{"formula": "Cr3Si-type Nb3Pt", "case": "Ru_Pt defect, 25% Ru", "xc": "HSE12s", "electronic density of states near the Fermi level (within about 0.4 eV) [states/eV per atom]": 0.759}